Calculated properties

| Formula | Symmetry | Theory | Volume [Å³ per atom] |
|---|---|---|---|
| YLaSi₂O₇ | C2 | DFT-r2SCAN | 13.7 |
| ordered In₀.₅Ga₀.₅N | P4/mmm | DFT-PBEsol | 11.2 |